DFT results

r2SCAN+rVV10 run on ZnSnO₃ in non-crystalline form, reaction Zn-O + NH3 → Zn-NH2 + H-O of one molecule with one Zn-O bond, one representative 1.91 Å bond, the attacked zinc having 4 O neighbours and the leaving O having 2 Zn and 1 Sn neighbours at 103° and 117° from the bond, pre-reaction complex (remark: a learned potential made the glass; other bonds change too) finished: distance from the attacked Zn to the leaving O = 3.89 Å, distance from the attacked Zn to the molecule's N = 2.00 Å, distance from the molecule's N to the transferred H = 1.05 Å, distance from the leaving O to the transferred H = 1.59 Å